Calculated properties

compound  space group  theory  result
SSe3Zn4  P-43m, No. 215  HSE06 hybrid DFT  high-frequency relative permittivity 5.81; optical index n 2.41; birefringence δ 0.000; below-gap reflectance 0.171; electronic part of the polarisability (α_el) 25.8 Å³ per formula unit
AgF5Sc  Immm, No. 71  HSE06 hybrid DFT  high-frequency relative permittivity 2.47; optical index n 1.57; birefringence δ 0.151; below-gap reflectance 0.050; electronic part of the polarisability (α_el) 8.41 Å³ per formula unit
CaV2O6  C2/m  HSE06 hybrid DFT  high-frequency relative permittivity 3.50; optical index n 1.87; birefringence δ 0.176; below-gap reflectance 0.092; electronic part of the polarisability (α_el) 13.8 Å³ per formula unit
Ga2MgO6Ti  R3, No. 146  r2SCAN meta-GGA  high-frequency relative permittivity 4.38; ionic permittivity 13.0; optical index n 2.09; birefringence δ 0.072; below-gap reflectance 0.125; electronic part of the polarisability (α_el) 12.6 Å³ per formula unit